DFT results

crystal, symmetry, case, functional, refractive index at 589 nm including excitonic effects, expt.
LiGaSe2, I-42d, -, HSE06+BSE, 2.679, -
Mg6O8Sn, "Fm-3m, No. 225", +0.75% equibiaxial strain in (001), HSE06+BSE, 1.842, -
LaO6SbSn, "P-31m, No. 162", -, HSE06+BSE, 1.927, -
Be3MgSe4, "P-43m, No. 215", +3% equibiaxial strain in (001), HSE06+BSE, 2.591, -
O6S2Sc6Se, "P-31m, No. 162", -, HSE06+BSE, 2.534, -
AlGa3Na4O8, "P1, No. 1", -, G0W0+BSE, 1.688, -
Al2CdO4, "P2_1/m, No. 11", -, HSE06+BSE, 1.894, -
Be2AsN3, Cmc21, on the lattice of Be2PN3, HSE06+BSE, 2.214, -
YZrSbO6, P-31m, -, HSE06+BSE, 2.023, -
O6Sr2TiZr, "P4/mmm, No. 123", -, G0W0+BSE, 2.256, -
GeHf2O8Sn, "I-4m2, No. 119", shear strain of +0.75% between the [110] and [001] directions, HSE06+BSE, 2.131, -
cubic CaO3Si perovskite, "Pm-3m, No. 221", -1.5% equibiaxial strain in (001), HSE06+BSE, 1.943, "unstrained CaO3Si (wollastonite, P-1): refractive index 1.632 (at 589 nm, single listed value)"
BaN2Si, "I-42d, No. 122", -, HSE06+BSE, 2.476, -
C10H12N2, "P2_1/c, No. 14", -, G0W0+BSE, 1.751, -
wolframite-type GaO4Ta, -, +1% equibiaxial strain in (001), HSE06+BSE, 2.263, -
AgCl6Cs2Sb double perovskite, "Fm-3m, No. 225", -, G0W0+BSE, 2.247, -
BTe, "Fmm2, No. 42", shear strain of +3.38% between the [010] and [100] directions, HSE06+BSE, 3.337, -
Ga2Mg3N8P2Zn, "P1, No. 1", -, HSE06+BSE, 2.169, -
tetragonal HfO2, -, uniaxial [110] strain of -0.8%, HSE06+BSE, 2.299, unstrained HfO2 (phase not stated): refractive index 2.08 (at 480 nm)
Al4CaMg4N8Sr, "P1, No. 1", -, HSE06+BSE, 2.340, -
ilmenite-type GeO3Zn, -, -, HSE06+BSE, 1.990, -
MgAl2GeN4, I-42m, -, HSE06+BSE, 2.259, -
C12H14Cl2N2O8, "P-1, No. 2", at p = 4.5 GPa, G0W0+BSE, 1.760, -
O2Zr, "Pca2_1, No. 29", +1.5% equibiaxial strain in (010), HSE06+BSE, 2.337, unstrained O2Zr (phase not stated): refractive index 2.2 (average index)